Computed values

compound, case, method, remark, energy of the transition state relative to the neutral site alone and H2 in the gas [eV]
an O vacancy near the interface of SiO2 on GaN(1-100), "0.7 Å into the amorphous SiO2 from interface 1, total charge 0, reaction: the O vacancy + H2 → 2 H on its cations", DFT-r2SCAN, "one path at one site in one model; an end point may not be fully relaxed; more than one step, with one saddle converged; not checked against measurements", 1.96
O vacancy near the interface of amorphous HfO2 on monolayer WS2, "3.2 Å into the amorphous HfO2 from interface 1, total charge 0, reaction: among the atoms of the O vacancy + H2, a step that breaks Hf-H and forms Hf-H", RPBE, one path at one site in one model; a more direct path may be much lower; a doubtful saddle; no saddle lies above both ends; not checked against measurements, 0.07
pristine Si-O bond near the interface of a HfO2/SiO2 stack on the Si(110) substrate, "1.0 Å into the amorphous SiO2 from interface 1, the upper (110) face of Si against SiO2, total charge 0, reaction: among the atoms of Si-O + H2, a step that breaks H-H and forms O-H and Si-H", DFT-r2SCAN, one path at one site in one model; a more direct path may be much lower; may include a change elsewhere in the stack; not checked against measurements, 2.23